DFT results

compound; symmetry; system; functional; remark; C_Q(⁶⁹Ga) [MHz]; local spin population from Voronoi analysis [electrons]
β-gallia; C2/m, No. 12; Li atom occupying a Ga lattice site, charge +1, spin 3/2, on the Ga site with 4 O at a mean 1.84 Å, about Cs symmetry, nucleus: Ga with 4 O at 1.83 to 1.86 Å, 5.33 Å from the atom with the most spin; r2SCAN on HSE06 geometries; the ground state is unsure; -16.5; -0.004
wurtzite gallium(III) nitride; -; Ca atom occupying a Ga lattice site next to a Fe atom occupying a Ga lattice site, charge -1, spin 5/2, about Cs symmetry, nucleus: Ga with 4 N at 1.90 to 1.96 Å, 3.21 Å from the atom with the most spin, mean of 2 alike; r2SCAN on HSE06 geometries; -; -9.45; 0.017